Ta2VW5 (I4/mmm) was studied in r2SCAN, where its volume equals 16 Å³ per atom.
C<sub>14</sub>H<sub>8</sub>Br<sub>2</sub> (C2/c) was studied in r2SCAN+rVV10, where its distance to the next valence band equals 0.00 eV.
IrFeYO<sub>6</sub> (P-31c) was studied in r2SCAN+U, where its elastic constant (C11) equals 310 GPa, its elastic constant (C12) equals 146 GPa, its elastic constant (C13) equals 121 GPa, its elastic constant (C33) equals 193 GPa, its elastic constant (C44) equals 88.8 GPa and its elastic constant (C15) equals -30.5 GPa.
GaAuTi<sub>2</sub> (P4/mmm) was studied in r2SCAN, where its mean spins with what they induce (Ti) equals 0.94 μB.
Within r2SCAN+U, CoCrO4 (Pnma) is found to have an electron mass (along b) of 2.0 m_e and an electron mass (along c) of 5.2 m_e.
Within r2SCAN, Mn<sub>6</sub>N (C2/m) is found to have a magnetic moment of 0.0 μB per atom.
C<sub>6</sub>H<sub>12</sub>MnN<sub>8</sub>O<sub>2</sub> (C2/c) was studied in r2SCAN+rVV10, where its electrons per atom (filled shells, N 2p) equals 3.2, its band centre from the valence band top (filled shells, N 2p) equals -5.55 eV, its electrons per atom (filled shells, H 1s) equals 0.5 and its band centre from the valence band top (filled shells, H 1s) equals -7.10 eV.
Zn<sub>2</sub>CoZr<sub>6</sub> (P-62m) was studied in r2SCAN, where its interband ε2 (3 eV) equals 15 and its interband ε2 (5 eV) equals 8.9.
C<sub>10</sub>H<sub>11</sub>BrN<sub>4</sub> (P-1) was studied in r2SCAN+rVV10, where its mean Bader charge (C) equals 0.22 e, its mean Bader charge (H) equals 0.08 e, its mean Bader charge (N) equals -0.73 e and its mean Bader charge (Br) equals -0.21 e.
Ta5MnFe4 (P4/mmm) was studied in r2SCAN, where its volume equals 14 Å³ per atom.
CoMnTa (Imma) was studied in r2SCAN, where its interband ε2 (0.5 eV) equals 66, its interband ε2 (0.75 eV) equals 48, its interband ε2 (1 eV) equals 43, its interband ε2 (1.25 eV) equals 38, its interband ε2 (1.5 eV) equals 35 and its interband ε2 (2 eV) equals 32.
V<sub>3</sub>TlO<sub>8</sub> (P2<sub>1</sub>/m) was studied in r2SCAN, where its formation energy equals -2.3 eV per atom.
Within r2SCAN, Ir<sub>5</sub>WMg<sub>2</sub>B<sub>2</sub> (P4/mbm) is found to have a permittivity at 633 nm (ε1) of 7.0 and a permittivity at 633 nm (ε2) of 19.
Within r2SCAN+U, GaCuF<sub>5</sub> (Immm) is found to have a largest spin moment within a sphere of 0.81 μB.
Within r2SCAN+rVV10, La8GeSb5 (I-4) (remark: metallic, and in good metals electrons carry most of the heat) is found to have a bulk over shear modulus of 2.01, a longitudinal sound speed of 3.82 km/s, a transverse sound speed of 2.09 km/s, a mean sound speed of 2.33 km/s, a Debye temperature of 219 K and a minimum lattice thermal conductivity of 0.44 W/(m K).
VLiP<sub>2</sub>Se<sub>6</sub> (C2) was studied in r2SCAN+rVV10 shifted to the HSE06 gap, where its refractive index at long wavelengths equals 2.70, its electronic permittivity equals 7.32, its refractive index at 589 nm equals 2.92, its birefringence at long wavelengths equals 0.386, its birefringence at 589 nm equals 0.434 and its onset of direct absorption at 1 per μm equals 1.56 eV.
GaIn<sub>2</sub>CeBr<sub>6</sub> (P2<sub>1</sub>/c) was studied in r2SCAN+U, where its volume equals 36 Å³ per atom.
Within r2SCAN+U, OsPaCo<sub>2</sub>O<sub>8</sub> (Cmmm) is found to have an energy above hull of 60 meV/atom, a density of 7.87 g/cm³ and a formation energy with spin-orbit coupling of -1.999 eV/atom.
Within r2SCAN, In<sub>2</sub>Co (P4/mmm) is found to have a reflectance (450 nm) of 44 %, a reflectance (550 nm) of 51 %, a reflectance (633 nm) of 55 % and a reflectance (650 nm) of 55 %.
Within r2SCAN+rVV10, C13H12Br2N2OZn (P-1) is found to have an electron effective mass of 20.00 electron masses.
Within r2SCAN, Be<sub>3</sub>Cs<sub>2</sub>Se<sub>4</sub> (Ibam) is found to have a field gradient Vzz (Cs) of -7.66 ×10²¹ V/m², a field gradient's asymmetry (Cs) of 0.22, a quadrupole coupling size (Cs) of 0.635 MHz, a highest NQR line (Cs) of 0.135 MHz, a field gradient Vzz (Se) of 7.03 ×10²¹ V/m² and a field gradient's asymmetry (Se) of 0.96.
Within HSE06, CsNdNb2O7 (Pmc21) (remark: 4f levels left out) is found to have a theoretical least direct gap of 4.11 eV.
CrMgF<sub>6</sub> (R-3) was studied in r2SCAN+U, where its energy above hull equals 0.0 meV/atom and its density equals 3.29 g/cm³.
Within r2SCAN + spin-orbit coupling, C<sub>6</sub>H<sub>14</sub>Mo<sub>2</sub>N<sub>2</sub>O<sub>8</sub>S<sub>4</sub>Zn (P2<sub>1</sub>) is found to have a valence spin splitting of 3 meV, a conduction spin splitting of 22 meV and a conduction spin splitting coefficient α of 0.13 eV Å.
Ni<sub>2</sub>Yb (Fd-3m) was studied in r2SCAN, where its permittivity at 633 nm (ε1) equals -3.7 and its permittivity at 633 nm (ε2) equals 21.
Within r2SCAN, KHC<sub>4</sub>O<sub>4</sub>Cl<sub>2</sub> (P1) is found to have a bulk over shear modulus of 2.50, a longitudinal sound speed of 3.85 km/s, a transverse sound speed of 1.97 km/s, a mean sound speed of 2.20 km/s, a Debye temperature of 268 K and a minimum lattice thermal conductivity of 0.72 W/(m K).
MoNb<sub>4</sub>Si<sub>3</sub> (I4/mcm) was studied in r2SCAN, where its formation energy equals -0.7 eV per atom.
Cu<sub>4</sub>Ca<sub>3</sub>Ge<sub>4</sub> (Immm) was studied in r2SCAN, where its nearest neighbours (Cu–Ge) equals 2.36 Å, its nearest neighbours (Ca–Cu) equals 3.14 Å and its nearest neighbours (Ca–Ge) equals 3.14 Å.
VCsIO<sub>6</sub> (P312) was studied in r2SCAN, where its distance to the next valence band of its spin equals 1.90 eV.
Nb<sub>6</sub>Ba<sub>7</sub>O<sub>21</sub> (R-3m) was studied in r2SCAN, where its elastic constant (C11) equals 260 GPa, its elastic constant (C12) equals 90.0 GPa, its elastic constant (C13) equals 81.5 GPa, its elastic constant (C33) equals 211 GPa, its elastic constant (C44) equals 60.2 GPa and its elastic constant (C14) equals 10.5 GPa.
C<sub>14</sub>H<sub>18</sub>O<sub>2</sub> (P-1) was studied in r2SCAN+rVV10, where its elastic constant (C44) equals 4.4 GPa, its elastic constant (C55) equals 8.7 GPa, its elastic constant (C66) equals 5.2 GPa, its elastic constant (C14) equals 1.5 GPa, its elastic constant (C15) equals 1.4 GPa and its elastic constant (C16) equals 0.0 GPa.
TaTiGaO<sub>6</sub> (P4<sub>2</sub>nm) was studied in r2SCAN, where its elastic constant (C11) equals 301 GPa, its elastic constant (C12) equals 197 GPa, its elastic constant (C13) equals 169 GPa, its elastic constant (C33) equals 483 GPa, its elastic constant (C44) equals 120 GPa and its elastic constant (C66) equals 216 GPa.